First-principles data

| crystal | symmetry | case | functional | remark | result | experiment |
|---|---|---|---|---|---|---|
| ZrS2 | - | sheet | HSE06 | - | CBM depth below vacuum 5.07 eV | - |
| cubic TiAuAl | F-43m | - | PET-OMat-S+D3(BJ) (machine-learned potential) | - | volume 18.3 Å3/atom | - |
| (010)-oriented orthorhombic NiGe surface | Pnma | slab thickness = 6.9 Å | vdW-DF-cx | - | E_vac − E_F 4.45 eV | - |
| tetragonal Mg4Ag3In | P4/mmm | - | HSE06 | - | density of electronic states g(E) within roughly 0.4 eV on either side of the Fermi level 0.232 states/eV per atom | - |
| (110)-oriented tetragonal TiMo2 surface | I4/mmm | slab thickness = 11.0 Å | r2SCAN | - | calculated band gap 0.00 eV | - |
| TiPd | P21/m | (010) surface, 6.8 Å film | MS-PBEl | doubtful: it includes the strain energy of another functional's geometry | E_surf 1.94 J/m2 | - |
| Ru2B3 | P63/mmc | Pd substituting for Ru, 1 in 16 | r2SCAN+SOC | - | density of electronic states g(E) within roughly 0.4 eV on either side of the Fermi level 0.216 states/eV per atom | - |
| GdVO4 | I41/amd | Se substituting for O, 1 in 24 | PBEsol | - | length of lattice vector a 7.264 Å; unit-cell parameter c 6.331 Å; average distance from the impurity site to its closest neighbour 2.185 Å; per-atom volume change ΔV/V_0 2.748 % | - |
| triclinic LiAgIn4Se6I2 | P1 | - | PBEsol | - | enthalpy of formation -0.59 eV atom⁻¹ | - |
| monoclinic Mo4S5SeTe2 | Pm | neutral missing S atom (site 2 of 5), 24-atom cell, μ_i = μ_i(pure element) | rVV10 | - | defect formation energy 3.09 eV | - |
| tetragonal YAuGa6 | P4/mmm | Li atom occupying an Au lattice site, substituted fraction x = 1/4 | r2SCAN | - | density of electronic states g(E) within roughly 0.4 eV on either side of the Fermi level 0.237 states/eV per atom | - |
| TiTaIn2 | P4/mmm | - | PBEsol+DMFT | - | largest persistent d-electron local moment in the paramagnet 0.426 μ_B; largest instantaneous d-shell magnetic moment 1.690 μ_B; quasiparticle mass enhancement factor m*/m_b 1.317 | - |
| monoclinic BeHg3S2Te2 | Cm | - | r2SCAN+D3(BJ) | - | volume 26.8 Å3/atom | - |
| tetragonal Cu3BiS4 | I-42m | Co atom occupying a Cu lattice site (site 1 of 2), x_Co = 16.7% | r2SCAN | - | density of electronic states g(E) within roughly 0.4 eV on either side of the Fermi level 0.541 states/eV per atom | - |
| monoclinic Li2HgHF6 | C2/m | neutral missing F atom (next to 1 Hg and 2 Li), supercell of 30 atoms | r2SCAN+SOC | - | density of electronic states g(E) within roughly 0.4 eV on either side of the Fermi level 0.187 states/eV per atom | - |
| rhombohedral ordered HfAs0.5P0.5 | R3m | - | HSE06 | - | density of electronic states g(E) within roughly 0.4 eV on either side of the Fermi level 0.135 states/eV per atom | - |
| B2 MnPd | Pm-3m | - | LDA | - | density of electronic states g(E) within roughly 0.4 eV on either side of the Fermi level 0.737 states/eV per atom; largest local magnetic moment (spin contribution) 3.594 μ_B | MnPd (CuAuI type, P4/mmm): ordered moment = 4.4 μB (for Mn, 298 K, neutron diffraction) |
| orthorhombic Sc4SbTe3 | Cmmm | neutral missing Sb atom, supercell of 32 atoms | LDA | - | density of electronic states g(E) within roughly 0.4 eV on either side of the Fermi level 0.681 states/eV per atom | - |
| rhombohedral Ba3InO | R-3m | Pb atom occupying an In lattice site, substituted fraction x = 1/7 | r2SCAN | - | length of lattice vector a 7.780 Å; unit-cell parameter c 9.536 Å; avg. dopant–NN distance (12 neighbors) 3.880 Å; per-atom volume change ΔV/V_0 -0.065 % | - |
| tetragonal LaPt3Sb | I4mm | - | r2SCAN+D3(BJ) | - | volume 20.7 Å3/atom | - |
| rock-salt InSe | Fm-3m | vanadium atom occupying an In lattice site, x_V = 12.5% | r2SCAN | doubtful | density of electronic states g(E) within roughly 0.4 eV on either side of the Fermi level 0.324 states/eV per atom; total magnetic moment per cell 2.403 μ_B | - |
| orthorhombic ordered Mg0.5Zn0.5Te | Pnma | neutral missing Te atom (next to 1 Mg and 3 Zn), 32-atom cell, μ_i = μ_i(pure element) | HSE06 | doubtful: it includes the strain energy of another functional's geometry | defect formation energy 3.04 eV | - |
| rhombohedral Sc3C2 | R-3c | Hf atom occupying a Sc lattice site, substituted fraction x = 1/18 | HSE06 | doubtful: the cells may differ in a second way, such as a distortion that only some of them made, so their differences needn't come from the stated change | substitution energy -0.36 eV | - |
| (100)-oriented tetragonal Ti2PtSi2 surface | P4/mbm | slab thickness = 6.2 Å | WC | - | density of electronic states g(E) within roughly 0.2 eV on either side of the Fermi level 0.762 states/eV per atom | - |